compound  symmetry  system  functional  remark  result
Ba2GaAsO  P-1  neutral As vacancy, 30-atom cell  vdW-DF2  doubtful: the moment doesn't fit the electron count, so bands are partly filled on this k-mesh  total spin magnetic moment of the cell 0.895 μB; highest spin magnetic moment among all atomic sites 0.050 μB
Cd<sub>3</sub>B<sub>2</sub>O<sub>6</sub>  P-1, No. 2  neutral Cd vacancy (V<sub>Cd</sub>) (site 3 of 3), calculated in a cell of 44 atoms  AM05  -  total spin magnetic moment of the cell 1.994 μB; highest spin magnetic moment among all atomic sites 0.403 μB
BaPdI<sub>4</sub>O<sub>12</sub>  P1, No. 1  I-site Sn (Sn<sub>I</sub>) (site 3 of 4), 12.5% Sn substitution  DFT-PBEsol  -  total spin magnetic moment of the cell 1 μB; highest spin magnetic moment among all atomic sites 0.368 μB
MgMn<sub>2</sub>SnO<sub>6</sub>  R3, No. 146  O-site F (F<sub>O</sub>) (site 1 of 2), sublattice concentration 1/24  DFT-r2SCAN  -  total spin magnetic moment of the cell 33 μB; highest spin magnetic moment among all atomic sites 4.170 μB
chalcopyrite CuAlSe2  I-42d  Mn substituting for Al, 1 in 8  DFT-PBEsol  -  total spin magnetic moment of the cell 4 μB; highest spin magnetic moment among all atomic sites 3.842 μB
Ca<sub>4</sub>IrO<sub>6</sub>  R-3c, No. 167  Ca-site Mg (Mg<sub>Ca</sub>) (6-fold site), sublattice concentration 1/16  DFT-r2SCAN  -  total spin magnetic moment of the cell 4 μB; highest spin magnetic moment among all atomic sites 0.619 μB
Zr3TiO8  Fmm2  Y substituting for Zr (4-fold site), 1 in 6  LAK  -  total spin magnetic moment of the cell 1 μB; highest spin magnetic moment among all atomic sites 0.137 μB
YWN<sub>3</sub>  Cmcm, No. 63  neutral W vacancy (V<sub>W</sub>), calculated in a cell of 30 atoms  DFT-PBEsol  doubtful: the moment doesn't fit the electron count, so bands are partly filled on this k-mesh  total spin magnetic moment of the cell 5.494 μB; highest spin magnetic moment among all atomic sites 1.241 μB
ordered WS<sub>1.4</sub>Se<sub>0.6</sub>  -  S-site Sb (Sb<sub>S</sub>) (site 3 of 7) in a sheet, sublattice concentration 1/14  DFT-PBEsol  -  total spin magnetic moment of the cell 1 μB; highest spin magnetic moment among all atomic sites 0.164 μB
artroeite (H<sub>2</sub>PbAlO<sub>2</sub>F<sub>3</sub>)  -  neutral F vacancy (V<sub>F</sub>) (next to 1 Al), calculated in a cell of 36 atoms  MS0  -  total spin magnetic moment of the cell 0.999 μB; highest spin magnetic moment among all atomic sites 0.210 μB
Mg<sub>14</sub>MnGa  P-6m2, No. 187  neutral Mg vacancy (V<sub>Mg</sub>) (next to 10 Mg and 2 Mn), calculated in a cell of 48 atoms  DFT (LDA)  doubtful  total spin magnetic moment of the cell 10.79 μB
BSe  -  neutral B vacancy (V<sub>B</sub>) in a sheet, calculated in a cell of 36 atoms  WC  doubtful  total spin magnetic moment of the cell 0.333 μB; highest spin magnetic moment among all atomic sites 0.086 μB
TlCrF<sub>6</sub>  R-3, No. 148  neutral interstitial Xe (Xe<sub>i</sub>), calculated in a cell of 32 atoms  DFT-PBEsol  -  total spin magnetic moment of the cell 11.93 μB; highest spin magnetic moment among all atomic sites 2.658 μB
Lu<sub>2</sub>Te<sub>3</sub>  Fddd, No. 70  neutral Lu vacancy (V<sub>Lu</sub>) (site 2 of 2), calculated in a cell of 40 atoms  r2SCAN+D3(BJ)  doubtful  total spin magnetic moment of the cell 0.201 μB; highest spin magnetic moment among all atomic sites 0.048 μB
Ag<sub>4</sub>TeO<sub>4</sub>S  P2<sub>1</sub>3, No. 198  Ag-site Mn (Mn<sub>Ag</sub>) (6-fold site), sublattice concentration 1/16  DFT-PBEsol  doubtful: the moment doesn't fit the electron count, so bands are partly filled on this k-mesh  total spin magnetic moment of the cell 4.25 μB; highest spin magnetic moment among all atomic sites 3.783 μB
ordered WS<sub>0.5</sub>Se<sub>0.5</sub>Te  P3m1, No. 156  Te-site Sb (Sb<sub>Te</sub>) (site 1 of 2), 25% Sb substitution  DFT (LDA)  doubtful  total spin magnetic moment of the cell 0.000 μB; highest spin magnetic moment among all atomic sites 0.000 μB
Fe<sub>2</sub>Ge<sub>3</sub>  P-4c2, No. 116  neutral interstitial C (C<sub>i</sub>), calculated in a cell of 40 atoms  DFT-PBEsol  -  total spin magnetic moment of the cell 2 μB; highest spin magnetic moment among all atomic sites 0.409 μB
CsCO<sub>3</sub>  R-3c, No. 167  neutral C vacancy (V<sub>C</sub>), calculated in a cell of 40 atoms  B3LYP  doubtful  total spin magnetic moment of the cell 6 μB
Na<sub>2</sub>AgTlF<sub>6</sub>  R3, No. 146  neutral Na vacancy (V<sub>Na</sub>) (site 2 of 2), calculated in a cell of 30 atoms  PBEsol+SOC  -  total spin magnetic moment of the cell 0.984 μB; highest spin magnetic moment among all atomic sites 0.426 μB; maximum absolute site-resolved orbital moment m<sub>orb</sub> 0.126 μB
akimotoite (MgSiO<sub>3</sub>)  R-3, No. 148  Si-site In (In<sub>Si</sub>), sublattice concentration 1/8  DFT-r2SCAN  -  total spin magnetic moment of the cell 1 μB; highest spin magnetic moment among all atomic sites 0.091 μB
MgHf2Ni9  C2/m  Co substituting for Ni (site 2 of 3), 1 in 27  DFT-PBEsol  doubtful  total spin magnetic moment of the cell 4.648 μB
La<sub>2</sub>Ni<sub>2</sub>O<sub>5</sub>  C2/c, No. 15  Ni-site Au (Au<sub>Ni</sub>) (6-fold site), sublattice concentration 1/8  r2SCAN+rVV10  -  total spin magnetic moment of the cell 7 μB; highest spin magnetic moment among all atomic sites 1.623 μB
ordered Sc<sub>0.625</sub>Al<sub>0.375</sub>N  P2/m, No. 10  Al-site Hg (Hg<sub>Al</sub>) (site 1 of 2), sublattice concentration 1/6  DD-RSH-CAM  doubtful  total spin magnetic moment of the cell 0.500 μB; highest spin magnetic moment among all atomic sites 0.123 μB
GaAl<sub>4</sub>BN<sub>6</sub>  P3, No. 143  N-site O (O<sub>N</sub>) (site 1 of 4), sublattice concentration 1/18  DFT-PBEsol  -  total spin magnetic moment of the cell 0.926 μB; highest spin magnetic moment among all atomic sites 0.120 μB
KAgC<sub>2</sub>  P4/mmm, No. 123  neutral Ag vacancy (V<sub>Ag</sub>), calculated in a cell of 32 atoms  DFT-PBEsol  -  total spin magnetic moment of the cell 1 μB; highest spin magnetic moment among all atomic sites 0.138 μB
GaPOS3  P1  neutral Ga vacancy, 36-atom cell  DFT-PBEsol  -  total spin magnetic moment of the cell 1 μB; highest spin magnetic moment among all atomic sites 0.277 μB
cubic pyrochlore Ca<sub>2</sub>Nb<sub>2</sub>O<sub>7</sub>  -  Nb-site Mo (Mo<sub>Nb</sub>), sublattice concentration 1/8  r2SCAN+D3(BJ)-ATM  -  total spin magnetic moment of the cell 1 μB; highest spin magnetic moment among all atomic sites 0.579 μB
InAlPAs  P1  neutral P vacancy (next to 3 Al and 1 In), 32-atom cell  rSCAN  -  total spin magnetic moment of the cell 1 μB; highest spin magnetic moment among all atomic sites 0.098 μB
Ge2N2O  Cmc21  In substituting for Ge, 1 in 16  AM05  -  total spin magnetic moment of the cell 0.997 μB; highest spin magnetic moment among all atomic sites 0.185 μB
stannite Cu2ZnGeS4  I-42m  Cl substituting for S, 3.12% Cl  r2SCAN+rVV10  -  total spin magnetic moment of the cell 1 μB; highest spin magnetic moment among all atomic sites 0.196 μB
SrY<sub>2</sub>O<sub>4</sub>  I4<sub>1</sub>/amd, No. 141  Sr-site Na (Na<sub>Sr</sub>), sublattice concentration 1/4  SCAN+rVV10  -  total spin magnetic moment of the cell 1 μB; highest spin magnetic moment among all atomic sites 0.095 μB
Zn<sub>6</sub>S<sub>3</sub>Se<sub>2</sub>Te  Cm, No. 8  S-site Sb (Sb<sub>S</sub>) (site 2 of 3), sublattice concentration 1/9  r2SCAN+D3(BJ)  -  total spin magnetic moment of the cell 0.940 μB; highest spin magnetic moment among all atomic sites 0.227 μB